Simulation summary

InAl3BAs5 in R3m, #160 | HSE | theoretical electronic band gap 0.28 eV
TiNiZnIn in F-43m, #216 | HSE | theoretical electronic band gap 0.00 eV
Ce2CoIr3B4C2 in C222, #21 | r²SCAN | ρ 11.06 g/cc | average nearest-neighbour interatomic distance 1.922 Å | a-axis length 5.354 Å | unit-cell parameter b 10.29 Å | cell parameter along the c axis 5.356 Å | mean separation ⟨d⟩ between iridium and its 4 closest neighbors 2.179 Å
KCdAs in P4/nmm, #129, (100) face, 6.8 Å thick film | TASK | VBM depth below vacuum 3.23 eV
BiGaSe3 in P21/m | PET-OMAD-S+D3(BJ) (machine-learned potential) | E_f -0.33 eV per atom
HgBa2CuO4 in P4/mmm, neutral Hg vacancy, 32-atom cell, from the pure elements | GGA-PBEsol | formation enthalpy 1.48 eV
Ga3AlPSb3 in Amm2, Ge substituting for Sb (next to 4 Ga), 1 in 12 | GGA-PBEsol | theoretical energy separation between the highest filled and lowest empty states 0.000 eV
SrCu2As2, (100) film, roughly 11 angstroms thick, using the ordered phase's crystallographic axes, outermost copper atoms replaced by palladium | HISS | DOS near E_F (about ±0.2 eV) 0.285 states/eV per atom
1T-TaS2 in P-3m1, sheet, 5 layers | r2SCAN+D3(BJ) | energy of cleavage 0.49 J/m2
Y2Se2Te in Immm, I substituting for Te, 1 in 7 | HSE | theoretical widest gap in the density of states around E_F 2.158 eV | theoretical energy separation between the highest filled and lowest empty states 0.000 eV
NiCu2Al in I-4m2, #119, (100) face, 3.6 Å thick film | r²SCAN | average nearest-neighbour interatomic distance 2.402 Å | film thickness t from the outermost nuclear positions 2.129 Å | shortest nearest-neighbor distance 2.397 Å
Ti5Mn4Fe in P4/mmm, #123 | GGA-PBEsol (remark: without LO-TO splitting) | highest optical phonon frequency at Γ 350 1/cm
CaY2O2 in I4/mmm, #139, (100) face, 3.9 Å thick film | HSE (remark: doubtful: it includes the strain energy of another functional's geometry) | surface energy per unit area 0.73 J/m2
La6GeTe5 in C2/m, (010) surface, 13.5 Å film | GGA-PBEsol | work function Φ 2.96 eV
SrPt2As2 in P21/c, #14, (010) face, 8.9 Å thick film | GGA-PBEsol | theoretical electronic band gap 0.00 eV [experiment: bulk SrPt2As2 (incommensurate orthorhombic variant of CaBe2Ge2 type): band gap = 0 eV (a metal, no gap)]
low-temperature chromium triiodide, sheet, 1L | r2SCAN+rVV10 | magnetic moment 0.75 Bohr magnetons per atom
NbMo in P4/nmm, #129, (100) face, 6.8 Å thick film | HSE | work function Φ 4.62 eV
Cd2Hg4Se3Te3 in Cm, #8, neutral mercury vacancy defect (v_{Hg}) (next to 1 Se and 3 Te), supercell of 36 atoms | GGA-PBEsol | theoretical energy separation between the highest filled and lowest empty states 0.000 eV
ordered Hf0.8Zr0.2SeTe in P3m1, #156, neutral hafnium vacancy defect (v_{Hf}) (site 2 of 4), 45-atom supercell, referenced to the pure elements | SCAN+rVV10 (remark: doubtful: it includes the strain energy of another functional's geometry) | formation enthalpy 4.57 eV
CaMgAgGa in F-43m, #216, (110) face, 9.8 Å thick film | DFT-LDA | theoretical electronic band gap 0.00 eV
CaRu2GeAs in I4mm, #107 | SevenNet-l3i5 (machine-learned potential) | single-crystal elastic constant C44 28.01 GPa | ν_VRH 0.343 | aggregate compressional wave velocity V_P 4.651 km s⁻¹ | speed of sound (shear waves, polycrystal) 2.273 km s⁻¹ | θ_D from elastic constants 287.0 K
Ir8Cu in I4/mmm, (100) surface, 12.1 Å film | r2SCAN+SOC | DOS near E_F (about ±0.2 eV) 1.229 states/eV per atom
Ti2NbWCo2 in I4/mmm, #139 | GGA-PBEsol | V/N 14.1 Å^3/atom
Pt2Si in P31m, Fe substituting for Pt (11-fold site), 1 in 18 | HSE | substitution energy 0.39 eV
LaLuNb2O8 in P2, #3, neutral oxygen vacancy defect (v_{O}) (site 2 of 4), supercell of 24 atoms | r²SCAN | maximum host-atom displacement 0.159 Å
In2Al3P5 in C2, Ge substituting for In, 1 in 6 | r²SCAN | total magnetization of the cell 1 μ_B | largest on-site spin moment 0.142 μ_B
Pb3CdSSe3 in Cm, (010) surface, 6.3 Å film | HSE | electron affinity 3.99 eV
Hf3Ge in P1, neutral Hf vacancy (next to 3 Ge and 10 Hf), 32-atom cell | r2SCAN-L | DOS near E_F (about ±0.4 eV) 0.880 states/eV per atom
ZrRuCo2B in P4/mmm, #123, neutral ruthenium-on-cobalt antisite (Ru_{Co}), supercell of 30 atoms | r²SCAN | DOS near E_F (about ±0.4 eV) 0.338 states/eV per atom | spin polarization ratio near the Fermi energy -40.79 % | total magnetization of the cell 6.985 μ_B | largest on-site spin moment 0.918 μ_B
Pb3SnTe4 in R-3m, #166, iodine at the tellurium position (I_{Te}) (next to 3 Pb and 3 Sn), 1 out of 16 | r²SCAN | a-axis length 4.627 Å | mean distance between the dopant and its 6 nearest neighbours 3.383 Å | volumetric strain based on volume per atom 0.967 %
Y3ZnGa2 in P4/mmm, #123, (110) face, 9.9 Å thick film | r²SCAN | work function Φ 3.59 eV
La4RhPd in P4/mcc, (101) surface, 7.1 Å film | HSE | DOS near E_F (about ±0.2 eV) 0.939 states/eV per atom